Si-precovered Mo(321) (5.4 Si per nm²) with adsorbed MoO₂Br₂, periodic surface cell of 1.11 square nanometres | optB88-vdW//rev-vdW-DF2 (remark: the same calculation in rev-vdW-DF2 missed its lab check on clean surfaces; it may split as it lands; an adsorbed state may be short-lived) | change in adsorption energy relative to the clean surface (positive = weaker binding): 2.35 eV